Simulation summary

| Compound | Space group | Theory | Remark | Formation energy [eV atom⁻¹] | lab value |
|---|---|---|---|---|---|
| Al2Ni6Y3 | Im-3m, #229 | DFT (PBE) | - | -0.56 | - |
| chalcopyrite ZnSnAs2 | I-42d | r2SCAN meta-GGA | - | -0.27 | formation enthalpy = -58.6 kJ/mol |
| Al2Ga3ScN6 | Cm, #8 | DFT (PBE) | - | -0.94 | - |
| Cu2PbGeSe4 | I-4 | DFT (PBE) | doubtful: it includes the strain energy of another functional's geometry | -0.21 | - |